Simulation summary

Task: estimate the HSE06, on the structure from r2SCAN+U, of the electrons alone, at long wavelengths result for wolframite NiWO₄.
Answer: n_HSE06 2.223 and HSE06 birefringence 0.129

Task: estimate the HSE06, on the structure from r2SCANh, of the electrons alone, at long wavelengths result for sillenite-type Bi₁₂TiO₂₀.
Answer: n_HSE06 2.314 and HSE06 birefringence 0.000
In experiments on it, the refractive index is 2.56.

Q: What does HSE06, on the structure from r2SCANh, of the electrons alone, at long wavelengths give for yttrium gallium garnet (Y₃Ga₅O₁₂)?
A: The n_HSE06 is 1.910 and the HSE06 birefringence is 0.000.
When it is measured, the refractive index is 1.93 (single crystal, at 633 nm).

Task: estimate the HSE06, on the structure from r2SCANh, of the electrons alone, at long wavelengths result for LiNb₂O₅ in No. 63.
Answer: n_HSE06 3.684 and HSE06 birefringence 2.935

Task: estimate the HSE06, on the structure from r2SCAN, of the electrons alone, at long wavelengths result for Sc3O4Br in Cmcm.
Answer: n_HSE06 2.028 and HSE06 birefringence 0.028

Task: estimate the HSE06, on the structure from HSEsol, of the electrons alone, at long wavelengths result for Al₂GeTe in No. 122.
Answer: n_HSE06 3.130 and HSE06 birefringence 0.022

Task: estimate the HSE06, on the structure from r2SCAN+U, of the electrons alone, at long wavelengths result for V₂Si₂O₇ in No. 2.
Answer: n_HSE06 1.882 and HSE06 birefringence 0.126

Task: estimate the HSE06, on the structure from r2SCANh, of the electrons alone, at long wavelengths result for ZnWN₂ in No. 186.
Answer: n_HSE06 3.304 and HSE06 birefringence 0.539

Q: What does HSE06, on the structure from r2SCANh, of the electrons alone, at long wavelengths give for KNbS₅ in No. 14?
A: The n_HSE06 is 2.308 and the HSE06 birefringence is 0.610.

Task: estimate the HSE06, on the structure from r2SCAN, of the electrons alone, at long wavelengths result for Ca₂Si₅N₈ in No. 9.
Answer: n_HSE06 1.980 and HSE06 birefringence 0.026

Q: What does HSE06, on the structure from r2SCANh, of the electrons alone, at long wavelengths give for Nb2MoO8 in P1?
A: The n_HSE06 is 2.112 and the HSE06 birefringence is 0.163.

Task: estimate the HSE06, on the structure from r2SCANh, of the electrons alone, at long wavelengths result for Sr₂GaTaO₆ in No. 87.
Answer: n_HSE06 1.996 and HSE06 birefringence 0.007